First-principles data

Calculations on Br incorporated on the N sublattice in ScAl7N8 (No. 8) (an ordered alloy, on the 2a site with 4 Al neighbours at a mean 1.94 Å) with DD-RSH-CAM yield a shortest Br–Al separation, defect charge +2 of 2.41 Å, a Br off-site displacement, q = +2 of 0.11 Å, a shortest Br–Al separation, defect charge 0 of 2.32 Å, a Br off-site displacement, q = 0 of 0.66 Å, a shortest Br–Al separation, defect charge -1 of 2.28 Å and a Br off-site displacement, q = -1 of 0.73 Å.